With PBEsol on rescaled r2SCAN geometries, we obtain for the bound B–vacancy pair, with the vacancy on the Ni site, in dinickel silicide [Pnma] (lowest-energy Ni site, B coordinated by 8 Ni, one Si atom moved from its own sublattice to the Ni sublattice) (remark: not checked against measurements; includes the vacancy's move to another kind of site) a vacancy trapping energy of interstitial boron neglecting zero-point energy (positive when trapping is favorable) of 0.82 eV and a B–vacancy binding energy (relative to interstitial B, positive for attraction, with r2SCAN ZPE correction) of 0.86 eV.